According to HSE06, CmCdO₂ (P4/mmm) (remark: doubtful) has a density of states within about 0.4 eV of the Fermi level of 0.243 states/eV per atom and a spin polarisation near the Fermi level of 3.15 %.
At the PBEsol level, a Sn(Mg) center in Mg₂In₉Ga (P4/mmm) (1 in 4) shows a density of states within about 0.4 eV of the Fermi level of 0.425 states/eV per atom.
According to PBEsol, La₂PdGe₂ (C2/m) has a density of states within about 0.4 eV of the Fermi level of 0.672 states/eV per atom.
According to HSE12s, La substituting for Lu in Lu3TlC (Pm-3m) (1 in 24) has a density of states within about 0.4 eV of the Fermi level of 0.120 states/eV per atom.
At the HSE06 level, V8Rh (I4/mmm) shows a density of states within about 0.4 eV of the Fermi level of 0.887 states/eV per atom.
According to PBEsol, a neutral Co-on-W antisite in WMoRh2Co4 (Amm2) (32-atom cell) has a density of states within about 0.4 eV of the Fermi level of 0.922 states/eV per atom, a spin polarisation near the Fermi level of -4.02 %, a net spin moment of the cell of 12.13 μB and a largest spin moment on one atom of 1.958 μB.
At the r2SCAN level, a V(Si)⁰ center in Fe₆BSi₂ (P31m) (27-atom cell) shows a density of states within about 0.4 eV of the Fermi level of 0.473 states/eV per atom, a spin polarisation near the Fermi level of -53.31 %, a net spin moment of the cell of 42.29 μB and a largest spin moment on one atom of 2.726 μB.
At the r2SCAN level, a Ta(Rh)⁰ center in Ta₃Rh (Pm-3n) (32-atom cell) shows a density of states within about 0.4 eV of the Fermi level of 0.611 states/eV per atom.
According to r2SCAN, MnCoRh₂Al₄ (I4mm) (remark: doubtful) has a density of states within about 0.4 eV of the Fermi level of 0.326 states/eV per atom, a spin polarisation near the Fermi level of 0.73 % and a largest spin moment on one atom of 2.683 μB.
At the r2SCAN level, a Nᵢ⁰ center in BaRh₆Ge₄ (P-6m2) (33-atom cell) shows a density of states within about 0.4 eV of the Fermi level of 0.385 states/eV per atom.
At the SCAN level, InBiO₂ (R-3m) (remark: doubtful) shows a density of states within about 0.4 eV of the Fermi level of 0.184 states/eV per atom.
At the PBEsol level, Sc₈C₂N₂SeS₃ (C2/m) shows a density of states within about 0.4 eV of the Fermi level of 0.252 states/eV per atom and an energy of mixing from Sc4CNSe2 and Sc4CNS2 in the P2/m structure of 7.649 meV/atom.
At the r2SCAN+D3(BJ) level, an O(N) center (site 2 of 2) in Mo₄N₃ (Imm2) (6.67% O) shows a density of states within about 0.4 eV of the Fermi level of 0.426 states/eV per atom.
According to PBEsol, a Pd(Ir) center in TiFeIrGa (F-43m) (1 in 8) (remark: doubtful: the moment doesn't fit the electron count, so bands are partly filled on this k-mesh) has a density of states within about 0.4 eV of the Fermi level of 0.397 states/eV per atom, a spin polarisation near the Fermi level of 7.85 %, a net spin moment of the cell of 0.625 μB and a largest spin moment on one atom of 0.125 μB.
At the r2SCAN level, a neutral Co vacancy (site 2 of 2) in TaCo6Al (P-6m2) (24-atom cell) shows a density of states within about 0.4 eV of the Fermi level of 0.832 states/eV per atom, a spin polarisation near the Fermi level of -54.48 %, a net spin moment of the cell of 20.35 μB and a largest spin moment on one atom of 1.711 μB.
At the HSE06 level, SrNiCuZn (R3m) shows a density of states within about 0.4 eV of the Fermi level of 0.373 states/eV per atom.